In2Ru3La5 (I2_13)
functional: DFT (r2SCAN)
magnitude of CQ(In): 202 MHz
highest pure quadrupole resonance frequency of indium: 33.6 MHz

Bi2CuPdBa2 (P-6m2)
functional: r²SCAN+rVV10
magnitude of CQ(Pd): 75.3 MHz
highest pure quadrupole resonance frequency of palladium: 22.6 MHz
electric field gradient Vzz at Cu: 5.25 ×10²¹ V/m²
Cu quadrupolar asymmetry parameter ηQ: 0.00
magnitude of CQ(Cu): 27.9 MHz
highest pure quadrupole resonance frequency of copper: 14.0 MHz

CrMnO4 (Cmcm)
functional: r²SCAN+U
magnitude of CQ(Cr): 3.31 MHz
highest pure quadrupole resonance frequency of chromium: 1.65 MHz

VCoNi (Cmcm)
functional: DFT (r2SCAN)
magnitude of CQ(Co): 31.4 MHz
highest pure quadrupole resonance frequency of cobalt: 6.59 MHz
electric field gradient Vzz at Ni: 1.83 ×10²¹ V/m²
Ni quadrupolar asymmetry parameter ηQ: 0.47
magnitude of CQ(Ni): 7.18 MHz
highest pure quadrupole resonance frequency of nickel: 3.72 MHz

In3AgCu2Mg3 (P-62m)
functional: DFT (r2SCAN)
magnitude of CQ(In): 109 MHz
highest pure quadrupole resonance frequency of indium: 18.0 MHz

PtCoVTa (Pmmm)
functional: DFT (r2SCAN)
magnitude of CQ(V): 2.33 MHz
highest pure quadrupole resonance frequency of vanadium: 0.498 MHz
electric field gradient Vzz at Co: 1.12 ×10²¹ V/m²
Co quadrupolar asymmetry parameter ηQ: 0.96
magnitude of CQ(Co): 11.3 MHz
highest pure quadrupole resonance frequency of cobalt: 2.19 MHz

Ni4VZr4P4 (I4/m)
functional: DFT (r2SCAN)
magnitude of CQ(V): 2.54 MHz
highest pure quadrupole resonance frequency of vanadium: 0.544 MHz
electric field gradient Vzz at Ni: 3.06 ×10²¹ V/m²
Ni quadrupolar asymmetry parameter ηQ: 0.05
magnitude of CQ(Ni): 12.0 MHz
highest pure quadrupole resonance frequency of nickel: 6.00 MHz

MnMoN2 (P63/mmc)
functional: DFT (r2SCAN)
magnitude of CQ(Mo): 1.49 MHz
highest pure quadrupole resonance frequency of molybdenum: 0.445 MHz
electric field gradient Vzz at N: -1.42 ×10²¹ V/m²
N quadrupolar asymmetry parameter ηQ: 0.03
magnitude of CQ(N): 0.703 MHz
highest pure quadrupole resonance frequency of nitrogen: 0.531 MHz